formula  symmetry  theory  volume [Å³/atom]
Lu2Zn2O5  Pnnm  r²SCAN  12.6